DFT results

Formula; System; Theory; Remark; net Bader charge of the tantalum atom under attack [e]; Partial charge (Bader) on the leaving N [e]; Bader charge of the molecule's attacking hydrogen [e]; Bader charge of the transferred hydrogen [e]
Ta₃N₅ in non-crystalline form; reaction Ta-N + H2 → Ta-H + H-N of one molecule with one Ta-N bond, for one 2.18 Å Ta–N linkage taken as typical, its attacked Ta having 6 bonds to N and its outgoing N bridging 3 Ta at 92° and 95° to the linkage, computed at the transition state; r²SCAN+rVV10; "a learned potential made the glass; the attacked bond doesn't fully break"; 2.53; -1.45; -0.38; 0.25